Simulation summary

We ran r2SCAN on TaNbWMo (I4/mmm) (-0.5% biaxial strain in the (001) plane) (remark: without LO-TO splitting) and found that its maximum zone-center phonon frequency (no LO-TO splitting) is 251 1/cm.
When trigonal ZrTaSeTe3 (P3m1, No. 156) ((0001) plane strained biaxially by +0.5%) is calculated with r2SCAN+D3(BJ) (remark: without LO-TO splitting), the maximum zone-center phonon frequency (no LO-TO splitting) is 253 1/cm.
We ran r2SCAN on rhombohedral Mg2Zn5S5Te2 (R3m, No. 160) (remark: without LO-TO splitting) and found that its maximum zone-center phonon frequency (no LO-TO splitting) is 396 1/cm.
When orthorhombic Tl2PdCl3Br (Amm2, No. 38) (uniaxially strained by +0.8% along [001]) is calculated with PBEsol (remark: without LO-TO splitting), the maximum zone-center phonon frequency (no LO-TO splitting) is 328 1/cm.
When trigonal Zr3S3Se2Te (P3m1, No. 156) is calculated with rVV10 (remark: without LO-TO splitting), the maximum zone-center phonon frequency (no LO-TO splitting) is 313 1/cm.
When SnCdSeTe (P4mm) is calculated with SevenNet-l3i5 (machine-learned potential) (remark: without LO-TO splitting), the maximum zone-center phonon frequency (no LO-TO splitting) is 127 1/cm.
We ran Stillinger-Weber (force field) on trigonal Cd4Hg2STe5 (P3m1, No. 156) ((0001) plane strained biaxially by -1%) (remark: without LO-TO splitting) and found that its maximum zone-center phonon frequency (no LO-TO splitting) is 315 1/cm.
When trigonal mercury phosphide HgP2 (P-3m1, No. 164) is calculated with r2SCAN+rVV10 (remark: without LO-TO splitting), the maximum zone-center phonon frequency (no LO-TO splitting) is 540 1/cm.
When cubic zinc titanium oxide Zn6TiO8 (Fm-3m, No. 225) is calculated with SevenNet-l3i5 (machine-learned potential) (remark: without LO-TO splitting), the maximum zone-center phonon frequency (no LO-TO splitting) is 587 1/cm.
We ran vdW-DF-cx on cubic intermetallic WRu2Zn (Fm-3m, No. 225) (at p = 10 GPa) (remark: without LO-TO splitting) and found that its maximum zone-center phonon frequency (no LO-TO splitting) is 262 1/cm.
We ran PBEsol on cubic Ti3Sb (remark: without LO-TO splitting) and found that its maximum zone-center phonon frequency (no LO-TO splitting) is 302 1/cm.
We ran PET-OMat-S (machine-learned potential) on rhombohedral ordered Cd0.8Mg0.2S (R3m, No. 160) (remark: without LO-TO splitting) and found that its maximum zone-center phonon frequency (no LO-TO splitting) is 353 1/cm.
We ran rVV10 on NBrCl (P-1) (+2.4% biaxial strain in the (100) plane, other dimensions held) (remark: without LO-TO splitting) and found that its maximum zone-center phonon frequency (no LO-TO splitting) is 2304 1/cm.
When K3In2Cl5 (I4/mmm) (on the lattice of K3In2Br5) is calculated with PBEsol (remark: without LO-TO splitting), the maximum zone-center phonon frequency (no LO-TO splitting) is 152 1/cm.
When Al2NP (R3m) (-1.5% biaxial strain in the (0001) plane) is calculated with PBEsol (remark: without LO-TO splitting), the maximum zone-center phonon frequency (no LO-TO splitting) is 642 1/cm.
When rhombohedral graphite (C) (R-3m) (-0.8% biaxial strain in the (0001) plane) is calculated with r2SCAN+rVV10 (remark: without LO-TO splitting), the maximum zone-center phonon frequency (no LO-TO splitting) is 1638 1/cm. Experimentally, unstrained C (diamond, Fd-3m) has a highest zone-centre phonon of 1332 cm⁻¹ (single crystal, Raman).